* Al5As2PSb2 (space group I-4m2), with the lattice vectors of Ga5PAs2Sb2: WC electron effective mass m* 0.19 m₀
* Cd3Mg5Te8 (space group R3m): PBEsol E_f -0.65 eV/atom
* AgCd2InS4 (space group I-42m): r²SCAN hole effective mass mh* harmonically averaged over directions 0.389 m₀, isotropic shear modulus μ (Hill approximation) 15.92 GPa, Young's modulus (Voigt–Reuss–Hill average) 43.87 GPa, stiffness matrix element C11 71.96 GPa, stiffness matrix element C12 54.43 GPa
* CoFe4Ta5 (space group P4/mmm): LDA average DOS within approximately ±0.2 eV of the Fermi level 0.947 states/eV per atom, spin polarization P close to the Fermi level 34.90 %, largest single-site spin moment (m_max) 1.045 μ_B